[HSE06] GaAs, boron–arsenic complex (B_Ga–As_Ga), charge +1, spin 1/2, about Cs symmetry, nucleus: As with 4 As at 2.49 to 2.65 Å, part of the defect, 2.65 Å from the atom with the most spin: ⁷⁵As NQCC = -19.3 MHz, EFG asymmetry parameter η = 0.10, ∫(ρ↑ − ρ↓) dV over the atom's Voronoi cell = 0.059 electrons, s-orbital spin population in the atom's PAW sphere = 0.099 electrons, site-projected net spin of p character (PAW sphere) = -0.028 electrons, d-orbital spin population in the atom's PAW sphere = 0.002 electrons